DFT results

Compound & Space group & System & Method & Remark & Result \\
\hline
AlN & - & Be-on-Al substitution neighboring a Zn-on-Al substitution (Be_Al–Zn_Al), charge -1, spin 1/2, about Cs symmetry, nucleus: Al with 4 N at 1.87 to 1.90 Å, 1.9 Å from the atom with the most spin, mean of 2 alike & DD-PBE0 on HSE06 geometries & - & ²⁷Al CQ 3.58 MHz; N↑ − N↓ in the atom's Voronoi cell -0.001 electrons \\
α-Al2O3 & - & Se-on-O substitution (Se_O), charge +1, spin 1/2, about C2 symmetry, nucleus: Al with 5 O at 1.75 to 2.11 Å and 1 Se at 2.18 Å, 2.18 Å from the atom with the most spin, mean of 2 alike & HSE06 & this charge is never the stable one & ²⁷Al CQ -12.9 MHz; EFG asymmetry parameter η 0.50; N↑ − N↓ in the atom's Voronoi cell -0.002 electrons; s-orbital spin population in the atom's PAW sphere -0.002 electrons; Np↑ − Np↓ in the atom's PAW sphere -0.003 electrons; d contribution to the site's PAW-sphere spin magnetisation -0.001 electrons \\
monoclinic Ga2O3 & - & Al-on-Ga substitution neighboring a Li-on-Ga substitution (Al_Ga–Li_Ga), charge +1, spin 3/2, on the Ga site with 4 O at a mean 1.84 Å and the Ga site with 6 O at a mean 2.00 Å, about C1 symmetry, nucleus: Al with 6 O at 1.87 to 2.02 Å, part of the defect, 1.94 Å from the atom with the most spin & PBEsol on HSE06 geometries & the ground state is unsure; the sign means little, as η is near 1 & ²⁷Al CQ 3.17 MHz \\
α-quartz GeO2 & P3121, no. 152 & Al-on-Ge substitution neighboring a P-on-Ge substitution (Al_Ge–P_Ge), charge +1, spin 1/2, about C1 symmetry, nucleus: Al with 4 O at 1.69 to 1.85 Å, part of the defect, 1.85 Å from the atom with the most spin & PBEsol on HSE06 geometries & HSE06, which gave the structure, may spread the hole too far; the sign means little, as η is near 1 & ²⁷Al CQ -11.5 MHz \\
cubic Y2O3 & Ia-3 & Al on Y's site, charge +2, spin 1, on the Y site with 6 O at a mean 2.28 Å, about C2 symmetry, nucleus: Al with 4 O at 1.82 to 1.86 Å, part of the defect, 2.89 Å from the atom with the most spin & DD-PBE0 on HSE06 geometries & - & ²⁷Al CQ -1.99 MHz; N↑ − N↓ in the atom's Voronoi cell -0.011 electrons \\
4H-SiC & P63mc, no. 186 & Al-on-Si substitution neighboring Si on the C site (Al_Si–Si_C), 4H polytype, charge 0, spin 1/2, on the quasi-cubic site of C and the quasi-cubic site of Si, about C3v symmetry, nucleus: Al with 3 C at 1.93 Å and 1 Si at 2.36 Å, part of the defect, 2.36 Å from the atom with the most spin & r²SCAN on HSE06 geometries & - & ²⁷Al CQ 18.2 MHz; N↑ − N↓ in the atom's Voronoi cell 0.115 electrons \\
ZrSiO4 & I41/amd, no. 141 & Al-on-Si substitution (Al_Si), charge 0, spin 1/2, about Cs symmetry, nucleus: Al with 4 O at 1.70 to 1.82 Å, part of the defect, 1.82 Å from the atom with the most spin & DD-PBE0 on HSE06 geometries & a lower, rearranged state exists; the sign means little, as η is near 1 & ²⁷Al CQ 13.6 MHz \\
monoclinic ZrO2 & P21/c & Al on Zr's site next to Ta on Zr's site, charge +1, spin 1/2, about C1 symmetry, nucleus: Al with 6 O at 1.85 to 2.07 Å, part of the defect, 2.07 Å from the atom with the most spin & DD-PBE0 on HSE06 geometries & a lower, rearranged state exists; the sign means little, as η is near 1 & ²⁷Al CQ -5.91 MHz \\